Formula, Space group, System, Method, Remark, Result
(0001) surface of β-Si₃N₄ bearing 6.0 NH₂ and 6.0 NH per square nanometer, -, "gain peak (mostly the symmetric N-H stretch of hydrogen-bonded NH2 bonded to Si) in the infrared difference spectrum (after less before, reacting groups only, field normal to the surface, 20 cm-1 line width) of the step N-MoF5* + N2H4 → N-MoF4(NHNH2)* + HF (earlier: MoF6 binds at N-H and loses F as HF; one surface proton had also moved), 1.5 nm² surface cell", r²SCAN+rVV10, such values missed their lab check in r2SCAN+rVV10; the product may have lower forms, harmonic frequency ω 3456 cm⁻¹
alpha-quartz silicon(IV) oxide, "P3₂21, #154", "boron-boron pair (B_Si–B_Si), charge -1, C1 symmetry, local vibrational mode: the 2nd highest of 3, shared by the defect's B and B, in a phonon gap", HSE06 at r²SCAN's lattice, "its lab check passed, but had no case like this; may lie within the host's longitudinal optical band", harmonic frequency ω 932 cm⁻¹
H-terminated Si₀.₅Ge₀.₅(100)-(2×1) (one H per dimer atom), -, "band of the Si-H stretch of SiH bonded to two Ge and Si (mixed with the Si-H stretch of SiH bonded to Ge and two Si; 2 modes per cell), 1.2 nm² surface cell", r²SCAN+rVV10, one random arrangement of the alloy, harmonic vibrational frequency (intensity-weighted average) 2161 cm⁻¹; anharmonic wavenumber estimated from a Morse potential 2080 cm⁻¹; harmonic wavenumber ν̃ of the deuterated analogue (D instead of H) 1555 cm⁻¹
H-covered Si(001)-2×1, -, "band of the scissor of SiH2 bonded to two Si (2 modes per cell) at the reacting site before the step H* + H* → H2(g) (with one atom from each of two neighbouring top atoms that aren't dimerised (SiH-H and SiH-H); each site atom also has an outer H), 2.4 nm² cell", rev-vdW-DF2, -, harmonic vibrational frequency (intensity-weighted average) 881 cm⁻¹